Computed values

compound & functional & result \\
\hline
SnS, doped with 10^17 cm⁻³ Na, grown at 400 °C with anion share 1 & VASP (PBEsol) & log10 of the holes per cm³ 19.38; log10 of the solubility per cm³ 20.31; supersaturation -0.621 eV \\
Ge grown at 900 °C and doped with Ga to 10^20.37 cm⁻³ & VASP (PBEsol with hybrid band edges) & log10 of the holes per cm³ 20.37; acceptor level 0.00817 eV \\